First-principles data

Within PET-OMAD-S (machine-learned potential), D022 NbNi3 (remark: without LO-TO splitting) is found to have a highest phonon wavenumber at q = 0 (without LO–TO splitting) of 240 1/cm.
tetragonal N2ScY [P4/nmm] was studied in HSE06, where its computed E_g equals 1.03 eV.
tetragonal PtRh [P4/mmm] was studied in PBE, where its electronic density of states near the Fermi level (within about 0.4 eV) equals 1.671 states/eV per atom and its mixing energy relative to Pt and Rh in the Fm-3m structure equals -5.588 meV per atom.
GeC [R-3m] (+2.4% biaxial strain in the (0001) plane) was studied in PBE+D3(BJ), where its V/N equals 13.1 Å³/atom.